First-principles data

According to HSE06, a carbon substitutional on fluorine in alpha-CaF₂ (each chemical potential set to the energy per atom of the pure element) (remark: not checked against measurements) has a formation energy E_f of the defect with charge -2 for a Fermi level at the top of the valence band of 26.40 eV.
According to PBEsol on HSE06 geometries, Pd on C's site in C in Fd-3m (charge +1, spin 1/2, about C3v symmetry, nucleus: Pd with 12 C at 1.85 to 2.56 Å, part of the defect, 1.86 Å from the atom with the most spin) (remark: transition-metal guests' couplings missed their lab check; the orbital term is left out, and may be large) has an anisotropic hyperfine parameter b for ¹⁰⁵Pd (A∥ = a + 2b) of -45.9 MHz.